1. Se in place of As or P at the interface of In0.5Ga0.5P on GaAs(001), 1.56×10¹⁴ per cm²: r2SCAN interface segregation energy with respect to a bulk-like site in GaAs -0.15 eV, interface segregation energy with respect to a bulk-like site in In<sub>0.5</sub>Ga<sub>0.5</sub>P 0.02 eV, partitioning energy (bulk In<sub>0.5</sub>Ga<sub>0.5</sub>P minus bulk GaAs) -0.18 eV
2. Cl as an interstitial at the interface of Al0.25Ga0.75As on GaAs(001), 1.56×10¹⁴ per cm²: HSE06 interface segregation energy with respect to a bulk-like site in Al<sub>0.25</sub>Ga<sub>0.75</sub>As -0.04 eV, change in band lineup (Al<sub>0.25</sub>Ga<sub>0.75</sub>As minus GaAs) 0.04 eV
3. interfacial carbon impurity on silicon lattice sites, WSi<sub>2</sub>(110) on Si(111), 1.95·10¹⁴ at./cm²: HSE06 (remark: the contact is strongly strained; a lone dopant may differ; an idealized interface; the same calculation in r2SCAN failed its lab check) ΔE<sub>seg</sub> (bulk Si → interface) -1.07 eV, interface segregation energy with respect to a bulk-like site in WSi<sub>2</sub> -3.09 eV, solute partitioning energy from silicon into WSi<sub>2</sub> 2.02 eV
4. interfacial H interstitial in C54-TiSi<sub>2</sub>(111) on Si(001), 1.12·10¹⁴ at./cm²: r2SCAN (remark: an idealized interface; this method failed its lab check) ΔE<sub>seg</sub> (bulk Si → interface) -1.88 eV, segregation energy referenced to the C54-TiSi<sub>2</sub> interior (negative favours the interface) -0.83 eV, impurity energy in bulk C54 TiSi<sub>2</sub> referenced to bulk Si -1.06 eV, ΔSBH for electrons (doped − undoped) 0.00 eV
5. interstitial H at the β-Si<sub>3</sub>N<sub>4</sub>/Si(111) interface, 1.95·10¹⁴ at./cm²: HSE06 (remark: an idealized interface; this method failed its lab check) ΔE<sub>seg</sub> (bulk Si → interface) -1.89 eV, electron potential energy step due to the dopant, Si<sub>3</sub>N<sub>4</sub> side minus Si side -0.11 eV
6. B replacing Si at the interface between Si(001) and SiO<sub>2</sub>, abrupt interface structure, 1.69·10¹⁴ at./cm²: HSE06 (remark: an idealized interface; this method failed its lab check) ΔE<sub>seg</sub> (bulk Si → interface) -0.25 eV
7. substitutional Al on Ge or Si sites at the Ge/Si<sub>0.25</sub>Ge<sub>0.75</sub>(001) interface, 1.59·10¹⁴ at./cm²: HSE06 (remark: the alloy is an ordered stand-in) interface segregation energy with respect to a bulk-like site in Si<sub>0.25</sub>Ge<sub>0.75</sub> -0.12 eV, ΔE<sub>seg</sub> (bulk Ge → interface) 0.03 eV, energy of transfer from bulk Si<sub>0.25</sub>Ge<sub>0.75</sub> to bulk germanium -0.15 eV
8. interfacial P occupying an Ge-or-Si site in the NiSi<sub>0.5</sub>Ge<sub>0.5</sub>(010)/Si<sub>0.5</sub>Ge<sub>0.5</sub>(001) contact, 1.62·10¹⁴ at./cm²: HSE06 (remark: the reference site may not be converged; an idealized interface; the same calculation in r2SCAN failed its lab check) interface segregation energy with respect to a bulk-like site in Si<sub>0.5</sub>Ge<sub>0.5</sub> -1.07 eV, interface segregation energy with respect to a bulk-like site in NiSi<sub>0.5</sub>Ge<sub>0.5</sub> -0.32 eV, partitioning energy (bulk NiSi<sub>0.5</sub>Ge<sub>0.5</sub> minus bulk Si<sub>0.5</sub>Ge<sub>0.5</sub>) -0.74 eV
9. interfacial arsenic impurity on silicon lattice sites, PdSi(001) on Si(111), 0.65·10¹⁴ at./cm²: r2SCAN (remark: the reference site may not be converged; an idealized interface; this method failed its lab check) ΔE<sub>seg</sub> (bulk Si → interface) -0.57 eV, interface segregation energy with respect to a bulk-like site in PdSi -0.81 eV
10. La-for-Ni substitution at the NiSi<sub>0.5</sub>Ge<sub>0.5</sub>(10-1)/Si<sub>0.5</sub>Ge<sub>0.5</sub>(111) interface, 1.88·10¹⁴ at./cm²: r2SCAN (remark: another sort of site lies lower; a lone dopant may differ; an idealized interface; this method failed its lab check) interface segregation energy with respect to a bulk-like site in NiSi<sub>0.5</sub>Ge<sub>0.5</sub> -3.36 eV, ΔSBH for electrons (doped − undoped) 0.02 eV
11. Mg impurity on the Ga site at the Pd(001)/GaN(0001) interface, 1.42·10¹⁴ at./cm²: HSE06 (remark: the reference site may not be converged; a lone dopant may differ; an idealized interface; the same calculation in r2SCAN failed its lab check on Si and Ge) interface segregation energy with respect to a bulk-like site in GaN -1.12 eV
12. Si substituting for Ga or In at the In<sub>0.5</sub>Ga<sub>0.5</sub>P/GaAs(001) interface, 1.56·10¹⁴ at./cm²: r2SCAN interface segregation energy with respect to a bulk-like site in GaAs -0.14 eV, interface segregation energy with respect to a bulk-like site in In<sub>0.5</sub>Ga<sub>0.5</sub>P 0.13 eV, partitioning energy (bulk In<sub>0.5</sub>Ga<sub>0.5</sub>P minus bulk GaAs) -0.27 eV
13. B substituting for Si at the C49-TiSi<sub>2</sub>(021)/Si(110) interface, 1.19·10¹⁴ at./cm²: r2SCAN (remark: the contact is strongly strained; the reference site may not be converged; an idealized interface; this method failed its lab check) ΔE<sub>seg</sub> (bulk Si → interface) -0.88 eV, E<sub>seg</sub> (bulk C49-TiSi<sub>2</sub> → interface) -0.38 eV, energy change on moving the impurity from the interior of Si to the interior of C49-TiSi<sub>2</sub> -0.50 eV
14. TiN(111) contact to Si(111) with boron substituted for silicon at the interface, 1.95·10¹⁴ at./cm²: r2SCAN (remark: the reference site may not be converged; a lone dopant may differ; an idealized interface; this method failed its lab check) ΔE<sub>seg</sub> (bulk Si → interface) -1.97 eV
15. NiSi(212)/Si(001) interface with interstitial O, 1.69·10¹⁴ at./cm²: r2SCAN (remark: another sort of site lies lower; the contact is strongly strained; an idealized interface; this method failed its lab check) ΔE<sub>seg</sub> (bulk Si → interface) -0.80 eV, interface segregation energy with respect to a bulk-like site in NiSi -3.25 eV, solute partitioning energy from silicon into NiSi 2.44 eV
16. S substituting for As or P at the In<sub>0.5</sub>Al<sub>0.5</sub>As/InP(001) interface, 1.43·10¹⁴ at./cm²: HSE06 interface segregation energy with respect to a bulk-like site in InP 0.00 eV, interface segregation energy with respect to a bulk-like site in In<sub>0.5</sub>Al<sub>0.5</sub>As -0.06 eV, partitioning energy (bulk In<sub>0.5</sub>Al<sub>0.5</sub>As minus bulk InP) 0.06 eV
17. Ga substituting for Si at the C49-TiSi<sub>2</sub>(010)/Si(001) interface, 1.69·10¹⁴ at./cm²: r2SCAN (remark: a nearly equal site gives another shift; the contact is strongly strained; an idealized interface; this method failed its lab check) ΔE<sub>seg</sub> (bulk Si → interface) -0.94 eV, E<sub>seg</sub> (bulk C49-TiSi<sub>2</sub> → interface) -0.36 eV, energy change on moving the impurity from the interior of Si to the interior of C49-TiSi<sub>2</sub> -0.58 eV
18. substitutional As on Ge or Si sites at the Si<sub>0.5</sub>Ge<sub>0.5</sub>/Si(111) interface, 1.95·10¹⁴ at./cm²: HSE06 (remark: the alloy is an ordered stand-in) ΔE<sub>seg</sub> (bulk Si → interface) 0.01 eV, interface segregation energy with respect to a bulk-like site in Si<sub>0.5</sub>Ge<sub>0.5</sub> -0.08 eV, solute partitioning energy from silicon into Si<sub>0.5</sub>Ge<sub>0.5</sub> 0.09 eV
19. Al substituting for Si at the C49-TiSi<sub>2</sub>(010)/Si(001) interface, 0.84·10¹⁴ at./cm²: r2SCAN (remark: a nearly equal site gives another shift; the contact is strongly strained; an idealized interface; this method failed its lab check) ΔE<sub>seg</sub> (bulk Si → interface) -1.10 eV, E<sub>seg</sub> (bulk C49-TiSi<sub>2</sub> → interface) -0.24 eV
20. Pt<sub>2</sub>Si(001) contact to Si(001) with arsenic substituted for silicon at the interface, 0.84·10¹⁴ at./cm²: r2SCAN (remark: the contact is strongly strained; an idealized interface; this method failed its lab check) ΔE<sub>seg</sub> (bulk Si → interface) -0.28 eV, interface segregation energy with respect to a bulk-like site in Pt<sub>2</sub>Si -1.64 eV
21. Li as an interstitial at the interface of Si0.75Ge0.25 on Si(110), 1.19×10¹⁴ per cm²: r2SCAN (remark: the alloy is an ordered stand-in) ΔE<sub>seg</sub> (bulk Si → interface) -0.06 eV, interface segregation energy with respect to a bulk-like site in Si<sub>0.75</sub>Ge<sub>0.25</sub> 0.01 eV, solute partitioning energy from silicon into Si<sub>0.75</sub>Ge<sub>0.25</sub> -0.07 eV
22. interfacial Sb-site C in the InAs/GaSb(001) heterostructure, 1.33·10¹⁴ at./cm²: r2SCAN interface segregation energy with respect to a bulk-like site in GaSb -0.12 eV
23. B in place of Si at the interface of PtSi(110) on Si(111), 1.3×10¹⁴ per cm²: r2SCAN (remark: an idealized interface; this method failed its lab check) ΔE<sub>seg</sub> (bulk Si → interface) -0.81 eV, interface segregation energy with respect to a bulk-like site in PtSi -1.11 eV, solute partitioning energy from silicon into PtSi 0.30 eV, ΔSBH for electrons (doped − undoped) 0.33 eV
24. Sc in place of Ni at the interface of NiSi(010) on Si(001), 1.69×10¹⁴ per cm²: r2SCAN (remark: another sort of site lies lower; a lone dopant may differ; an idealized interface; this method failed its lab check) interface segregation energy with respect to a bulk-like site in NiSi -1.77 eV, ΔSBH for electrons (doped − undoped) -0.14 eV